Computed values

a-InGaZnO4 at a low density of 5.53 g/cm³, O atom (bonded to 3 In and 1 Ga; 3.01 Å from the defect) at an O vacancy holding one H (charge +1; as H on metal; the missing O was bonded to 4 In; nearest metals In at 2.2 Å, In at 2.3 Å, In at 2.5 Å, In at 2.5 Å and Ga at 3.5 Å) by HSE06 on r²SCAN geometries (remark: such values missed their lab check; a learned potential made the glass) => ¹⁷O quadrupolar coupling constant C_Q -2.96 MHz